Crystal, System, Method, Remark, Mean bond length of Y [Å], Shortest bond of Y [Å], Effective coordination number of Y, Largest displacement of Y from its ideal site [Å], Mean bond length of Sr [Å], Shortest bond of Sr [Å]
SrZrO3 perovskite with 2 Y on Sr sites and 1 strontium vacancy per 8 f.u., "lowest arrangement found, stress-free, space group Pm", r2SCAN+rVV10, not checked against measurements, 2.435, 2.290, 7.7, 0.41, 2.610, 2.422